Calculated properties

r²SCAN+rVV10 predicts that BiCdSrCs₂As (Pbam) has a crystal density of 5.82 g/cm³ and a cohesion energy of 2.44 eV/atom.